Calculated properties

r2SCAN predicts that a Ga atom (bonded to 4 O; 3.89 Å from the defect) at an O vacancy (charge 0; the missing O was bonded to 1 In and 2 Ga; nearest metals Ga at 1.5 Å, In at 1.5 Å, Ga at 2.5 Å, Ga at 3.3 Å and In at 3.4 Å) in amorphous In-Ga oxide (In:Ga = 1:2) (remark: such values missed their lab check; a learned potential made the glass) has a quadrupole coupling C_Q of ⁷¹Ga of -13.8 MHz and a field-gradient asymmetry η of 0.32.
LAK on r2SCAN geometries predicts that a Ga atom (bonded to 4 O at 1.86 to 1.87 Å) in amorphous In-Ga-O with In:Ga = 1:5 (undefected host, quenched structure no. 8) (remark: such values missed their lab check; a learned potential made the glass) has a quadrupole coupling C_Q of ⁷¹Ga of -15.3 MHz.
LAK on r2SCAN geometries gives a Ga atom (neighbours O at 1.92, 2.00, 2.02 and 2.04 Å; H at 1.60 Å; nearest metal Ga at 2.91 Å; 1.6 Å from the defect) at an O vacancy holding one H (charge +1; as H on metal; the missing O was bonded to 1 In and 2 Ga; nearest metals Ga at 2.1 Å, In at 2.5 Å, Ga at 2.6 Å, Ga at 3.2 Å and Ga at 3.4 Å) in amorphous indium gallium zinc oxide with an atomic ratio of In:Ga:Zn = 1:4:1 (remark: such values missed their lab check; a learned potential made the glass; the sign means little, as η is near 1) a quadrupole coupling C_Q of ⁷¹Ga of -11.0 MHz and a field-gradient asymmetry η of 0.90.
LAK on r2SCAN geometries predicts that a Ga atom (bonded to 4 O; 3.04 Å from the defect) at an O vacancy holding one H (charge +1; as H on metal; the missing O was bonded to 1 Ga and 2 Zn; nearest metals Zn at 1.7 Å, Zn at 2.0 Å, Ga at 2.9 Å, Ga at 3.0 Å and Ga at 3.4 Å) in amorphous Ga-Zn-O with Ga:Zn = 1:1 (remark: such values missed their lab check; a learned potential made the glass) has a quadrupole coupling C_Q of ⁷¹Ga of 14.4 MHz.